DFT results

Task: estimate the r2SCAN + T-matrix and Boltzmann transport result for Y on Ga's site in zinc-blende GaP (F-43m) (neutral, 1e20 defects/cm³) (remark: this method missed its lab check).
Answer: lattice thermal conductivity at 200 K 47.4 W/(m K), lattice thermal conductivity at 400 K 26.1 W/(m K) and lattice thermal conductivity at 600 K 18.6 W/(m K)

Q: What does HSE06 (partly with r2SCAN force constants) + Boltzmann transport (3- and 4-phonon and isotope scattering) give for β-Si3N4 (P63/m) (averaged over directions) (remark: the same calculation in r2SCAN missed its lab check; this method makes the pure crystal's conductivity far too high)?
A: The lattice thermal conductivity at 200 K is 385 W/(m K), the lattice thermal conductivity at 300 K is 204 W/(m K), the lattice thermal conductivity at 400 K is 135 W/(m K) and the lattice thermal conductivity at 600 K is 80.1 W/(m K).
In experiments on Si3N4 (P63/m), the thermal conductivity is 29 W/(m K) (ceramic, hot-pressed sintered body).

Task: estimate the r2SCAN + T-matrix and Boltzmann transport result for an As_N center in wurtzite GaN (uncharged defects at 1E20/cm3, mean over crystal directions) (remark: this method missed its lab check).
Answer: lattice thermal conductivity at 200 K 184 W/(m K), lattice thermal conductivity at 400 K 98.6 W/(m K) and lattice thermal conductivity at 600 K 70.1 W/(m K)

Q: What does r2SCAN + T-matrix and Boltzmann transport give for an As_Al center in alpha-Al2O3 (R-3c) (q = +2, defect density 1×10²⁰ cm⁻³, without phonon-carrier scattering, orientational average) (remark: this method missed its lab check on dopants that give free carriers; the defect's scattering is probably a little low)?
A: The lattice thermal conductivity at 200 K is 56.8 W/(m K), the lattice thermal conductivity at 400 K is 23.6 W/(m K) and the lattice thermal conductivity at 600 K is 15.7 W/(m K).

Task: estimate the r2SCAN + T-matrix and Boltzmann transport result for a S_P center in zincblende BP (F-43m) ([defect] = 1×10²⁰ cm⁻³, q = +1, ignoring scattering from mobile carriers) (remark: this method missed its lab check on dopants that give free carriers).
Answer: lattice thermal conductivity at 200 K 856 W/(m K), lattice thermal conductivity at 400 K 301 W/(m K) and lattice thermal conductivity at 600 K 182 W/(m K)

Task: estimate the r2SCAN + T-matrix and Boltzmann transport result for a Mn atom occupying a C lattice site in β-silicon carbide (charge +1, 2 unpaired electrons, Mn relaxed off the site, like an interstitial beside a vacancy, no free-carrier scattering, 1e20 defects/cm³) (remark: this method missed its lab check on dopants that give free carriers; the defect's scattering is probably a little low; leaves out scattering by the defect's spin or reorientation; may not be converged in the phonon mesh).
Answer: lattice thermal conductivity at 200 K 287 W/(m K), lattice thermal conductivity at 400 K 156 W/(m K) and lattice thermal conductivity at 600 K 112 W/(m K)

Task: estimate the HSE06 (partly with r2SCAN force constants) + T-matrix and Boltzmann transport result for a Cl_N center in wurtzite AlN (P6_3mc) (q = +2, defect density 1×10²⁰ cm⁻³, without phonon-carrier scattering, orientational average) (remark: the same calculation in r2SCAN missed its lab check on dopants that give free carriers; the defect's scattering is probably a little low).
Answer: lattice thermal conductivity at 200 K 273 W/(m K), lattice thermal conductivity at 400 K 125 W/(m K) and lattice thermal conductivity at 600 K 85.9 W/(m K)

Q: What does PBEsol (partly with r2SCAN force constants) + T-matrix and Boltzmann transport give for a C_i center in zincblende BN (net charge +1, 1 unpaired e⁻, 1E20 defects/cc, free-carrier scattering omitted) (remark: the same calculation in r2SCAN missed its lab check on dopants that give free carriers; the defect's scattering is probably a little low; leaves out scattering by the defect's spin or reorientation; from a small supercell, whose images affect the defect strongly)?
A: The lattice thermal conductivity at 200 K is 670 W/(m K), the lattice thermal conductivity at 400 K is 309 W/(m K) and the lattice thermal conductivity at 600 K is 252 W/(m K).

Q: What does PBEsol (partly with r2SCAN force constants) + T-matrix and Boltzmann transport give for a Zr_Ge center in zincblende Ge0.5Si0.5 (ordered cell, q = 0, Zr relaxed off-site, n_def = 1e20 cm⁻³) (remark: the same calculation in r2SCAN missed its lab check; from a small supercell, whose images affect the defect strongly; the real, disordered material conducts heat much less well)?
A: The lattice thermal conductivity at 200 K is 53.6 W/(m K), the lattice thermal conductivity at 400 K is 31.3 W/(m K) and the lattice thermal conductivity at 600 K is 23.3 W/(m K).

Task: estimate the r2SCAN + T-matrix and Boltzmann transport result for an Al_In center in zincblende InP (F-43m) (neutral, defect concentration 1 × 10²⁰ cm⁻³) (remark: this method missed its lab check).
Answer: lattice thermal conductivity at 200 K 46.8 W/(m K), lattice thermal conductivity at 400 K 25.8 W/(m K) and lattice thermal conductivity at 600 K 17.0 W/(m K)

Q: What does r2SCAN + T-matrix and Boltzmann transport give for B on P's site in zinc-blende AlP (F-43m) (charge -2, no free-carrier scattering, 1e20 defects/cm³) (remark: this method missed its lab check on dopants that give free carriers; the defect's scattering is probably a little low)?
A: The lattice thermal conductivity at 200 K is 132 W/(m K), the lattice thermal conductivity at 400 K is 59.9 W/(m K) and the lattice thermal conductivity at 600 K is 38.5 W/(m K).

Q: What does PBEsol (partly with r2SCAN force constants) + T-matrix and Boltzmann transport give for a Sn_Ge center in diamond-cubic Ge (neutral, defect concentration 1 × 10²⁰ cm⁻³) (remark: the same calculation in r2SCAN missed its lab check; the host's gap nearly or wholly closes in this functional)?
A: The lattice thermal conductivity at 200 K is 61.6 W/(m K), the lattice thermal conductivity at 400 K is 30.5 W/(m K) and the lattice thermal conductivity at 600 K is 19.8 W/(m K).

Task: estimate the HSE06 (partly with r2SCAN force constants) + T-matrix and Boltzmann transport result for a Ti_B center in cubic BAs (F-43m) (charge 0, spin moment 1 μ_B, Ti off-site after relaxation, vacancy–interstitial-like geometry, n_def = 1×10^20 cm^-3) (remark: the same calculation in r2SCAN missed its lab check; leaves out scattering by the defect's spin or reorientation; rough, as its electronic state depends on the k-points).
Answer: lattice thermal conductivity at 200 K 116 W/(m K), lattice thermal conductivity at 400 K 70.0 W/(m K) and lattice thermal conductivity at 600 K 55.5 W/(m K)

Task: estimate the HSE06 (partly with r2SCAN force constants) + T-matrix and Boltzmann transport result for Ca on Ga's site in ZnInGaO4 (R3m) (ordered model, charge -1, no free-carrier scattering, 1e20 defects/cm³, averaged over directions) (remark: the same calculation in r2SCAN missed its lab check on dopants that give free carriers; the defect's scattering is probably a little low; the real, disordered material conducts heat much less well).
Answer: lattice thermal conductivity at 200 K 38.0 W/(m K), lattice thermal conductivity at 400 K 16.4 W/(m K) and lattice thermal conductivity at 600 K 10.5 W/(m K)

Task: estimate the r2SCAN + T-matrix and Boltzmann transport result for an As_O center in wurtzite BeO (P6_3mc) (q = -1, defect density 1×10²⁰ cm⁻³, without phonon-carrier scattering, orientational average) (remark: this method missed its lab check on dopants that give free carriers; the defect's scattering is probably a little low; the change in the bonds probably reaches beyond the atoms calculated).
Answer: lattice thermal conductivity at 200 K 172 W/(m K), lattice thermal conductivity at 400 K 112 W/(m K) and lattice thermal conductivity at 600 K 83.4 W/(m K)

Task: estimate the PBEsol (partly with r2SCAN force constants) + T-matrix and Boltzmann transport result for a Fe_Ga center in β-Ga2O3 (octahedral Ga site, charge +2, 3 unpaired electrons, no free-carrier scattering, 1e20 defects/cm³, averaged over directions) (remark: the same calculation in r2SCAN missed its lab check on dopants that give free carriers; the defect's scattering is probably a little low; leaves out scattering by the defect's spin or reorientation; the change in the bonds probably reaches beyond the atoms calculated; sensitive to a small gap between the defect's levels).
Answer: lattice thermal conductivity at 200 K 23.0 W/(m K), lattice thermal conductivity at 400 K 11.0 W/(m K) and lattice thermal conductivity at 600 K 7.36 W/(m K)

Task: estimate the r2SCAN + T-matrix and Boltzmann transport result for a C_As center in zincblende AlAs ([defect] = 1×10²⁰ cm⁻³, q = -1, ignoring scattering from mobile carriers) (remark: this method missed its lab check on dopants that give free carriers; the defect's scattering is probably a little low).
Answer: lattice thermal conductivity at 200 K 66.2 W/(m K), lattice thermal conductivity at 400 K 37.3 W/(m K) and lattice thermal conductivity at 600 K 26.2 W/(m K)

Q: What does r2SCAN + T-matrix and Boltzmann transport give for Ti on C's site in C (Fd-3m) (neutral, 1e20 defects/cm³) (remark: this method missed its lab check)?
A: The lattice thermal conductivity at 200 K is 1040 W/(m K), the lattice thermal conductivity at 400 K is 444 W/(m K) and the lattice thermal conductivity at 600 K is 377 W/(m K).

Q: What does HSE06 (partly with r2SCAN force constants) + T-matrix and Boltzmann transport give for Zr on Mg's site in MgO (Fm-3m) (charge +2, no free-carrier scattering, 1e20 defects/cm³) (remark: the same calculation in r2SCAN missed its lab check on dopants that give free carriers; the defect's scattering is probably a little low)?
A: The lattice thermal conductivity at 200 K is 58.5 W/(m K), the lattice thermal conductivity at 400 K is 30.8 W/(m K) and the lattice thermal conductivity at 600 K is 20.6 W/(m K).

Q: What does HSE06 (partly with r2SCAN force constants) + T-matrix and Boltzmann transport give for V on Zn's site in wurtzite ZnO (P63mc) (charge +3, no free-carrier scattering, 1e20 defects/cm³, averaged over directions) (remark: the same calculation in r2SCAN missed its lab check on dopants that give free carriers; the defect's scattering is probably a little low)?
A: The lattice thermal conductivity at 200 K is 39.8 W/(m K), the lattice thermal conductivity at 400 K is 21.3 W/(m K) and the lattice thermal conductivity at 600 K is 14.7 W/(m K).

Task: estimate the HSE06 (partly with r2SCAN force constants) + T-matrix and Boltzmann transport result for O on As's site in zinc-blende InAs (F-43m) (charge +1, no free-carrier scattering, 1e20 defects/cm³) (remark: the same calculation in r2SCAN missed its lab check on dopants that give free carriers; the defect's scattering is probably a little low).
Answer: lattice thermal conductivity at 200 K 13.2 W/(m K), lattice thermal conductivity at 400 K 7.94 W/(m K) and lattice thermal conductivity at 600 K 5.75 W/(m K)

Q: What does HSE06 (partly with r2SCAN force constants) + T-matrix and Boltzmann transport give for a Ta_Si center in diamond cubic Si (1E20 defects/cm3 of charge +1, Ta relaxes away from the ideal site, phonon scattering by carriers not included) (remark: the same calculation in r2SCAN missed its lab check on dopants that give free carriers; from a small supercell, whose images affect the defect strongly)?
A: The lattice thermal conductivity at 200 K is 64.3 W/(m K), the lattice thermal conductivity at 400 K is 40.4 W/(m K) and the lattice thermal conductivity at 600 K is 30.9 W/(m K).

Q: What does r2SCAN + T-matrix and Boltzmann transport give for Mg on Zn's site in zinc-blende ZnSe (F-43m) (neutral, 1e20 defects/cm³) (remark: this method missed its lab check)?
A: The lattice thermal conductivity at 200 K is 25.7 W/(m K), the lattice thermal conductivity at 400 K is 12.1 W/(m K) and the lattice thermal conductivity at 600 K is 7.55 W/(m K).

Q: What does r2SCAN + T-matrix and Boltzmann transport give for Ag on In's site in bixbyite In2O3 (Ia-3) (C2-symmetric In site, neutral, 1e20 defects/cm³) (remark: this method missed its lab check; the change in the bonds probably reaches beyond the atoms calculated)?
A: The lattice thermal conductivity at 200 K is 21.3 W/(m K), the lattice thermal conductivity at 400 K is 9.30 W/(m K) and the lattice thermal conductivity at 600 K is 6.20 W/(m K).